Randomly distributed substitutional Al on Ti sites in Ti (P63/mmc) (6.2 per 100 lattice sites, atoms at rest, averaged over directions) was studied in LDA + Kubo-Greenwood on PBEsol geometries (remark: not checked against measurements), where its ρ_res equals 92.8 μΩ-cm and its residual resistivity per unit defect concentration equals 15 μΩ cm per % of sites.
An O atom (bonded to 1 In and 3 Ga at 1.94 to 2.23 Å) in amorphous 1:3:2 indium-gallium-zinc oxide (defect-free, quenched sample 3) was studied in HSE06 on r²SCAN geometries (remark: such values missed their lab check; a learned potential made the glass; the sign means little, as η is near 1), where its ¹⁷O quadrupolar coupling constant C_Q equals -1.99 MHz.